YPtSi₂ [P2₁/m], neutral Si vacancy (4-fold site), 32 atoms/cell / SCAN+rVV10 / electronic DOS in a window of about ±0.4 eV centered on the Fermi energy 0.365 states/eV per atom